Simulation summary

Task: estimate the r²SCAN+rVV10, averaged at 300 K result for BeAs₂O₆ (C2/c).
Answer: direction-averaged hole mass 3.18 m0

Task: estimate the r²SCAN, averaged at 300 K, over all directions result for HgBeS2 (I-42d).
Answer: direction-averaged hole mass 0.90 m0

Task: estimate the r²SCAN+rVV10, averaged at 300 K result for InBrCl₂ (C2/m).
Answer: direction-averaged hole mass 1.84 m0

Q: What does r²SCAN+rVV10, averaged at 300 K give for Tl₂AlB₃O₉ (C2/c)?
A: The direction-averaged hole mass is 3.12 m0.

Q: What does r²SCAN+rVV10, without spin-orbit coupling, averaged at 300 K, over all directions give for TbKCl₄ (P4/nbm)?
A: The direction-averaged hole mass is 3.44 m0.

Task: estimate the r²SCAN, averaged at 300 K, over all directions result for Ga₂BiLaO₆ (Cmc2₁).
Answer: direction-averaged hole mass 1.71 m0

Q: What does r²SCAN+rVV10, averaged at 300 K give for AlGeAsO6 (Pmn21)?
A: The direction-averaged hole mass is 1.45 m0.

Q: What does a calculation of effective masses (r²SCAN on HSE06's structure, without spin-orbit coupling) give for wurtzite BeSe (P63mc)?
A: The direction-averaged hole mass is 0.81 m0, the m_h* along the lightest direction is 0.71 m0, the m_h* along the heaviest direction is 1.14 m0, the hole DOS mass is 1.31 m0, the energy separation to the next band at the valence band maximum is 0.00 eV and the closest approach in energy of the top valence band to the next lower band around the VBM is 0.00 eV.

Q: What does r²SCAN+rVV10, averaged at 300 K give for ScGaTeO6 (P321)?
A: The direction-averaged hole mass is 10.18 m0.

Task: estimate the r²SCAN+rVV10, averaged at 300 K result for ScSbO₄ (I4₁md).
Answer: direction-averaged hole mass 1.88 m0

Q: What does r²SCAN, without spin-orbit coupling, averaged at 300 K, over all directions give for NdAlO3 (R-3c)?
A: The direction-averaged hole mass is 1.88 m0.

Task: estimate the r²SCAN+rVV10, averaged at 300 K result for Ge2SiO6 (C2/m).
Answer: direction-averaged hole mass 2.61 m0